Nb3Zn (Pm-3n) was studied in BEEF-vdW, where its density of states within about 0.2 eV of the Fermi energy equals 1.440 states/eV per atom.
LaRuSn (P4/nmm) was studied in PBEsol+SOC, where its density of states within about 0.2 eV of the Fermi energy equals 0.988 states/eV per atom.
Mn2CoMoO6 (R3) was studied in hybrid DFT (HSE06) (remark: doubtful), where its net spin moment equals 0.50 μ_B/atom.
TaNb3CN (Cm) (with the lattice vectors of TaMo3CN) was studied in DFT-PBEsol, where its density of states within about 0.2 eV of the Fermi energy equals 0.620 states/eV per atom, its direction-averaged ωp equals 5.425 eV and its mean ρ0 × λ over crystal directions equals 8.343 10⁻¹⁶ Ω m².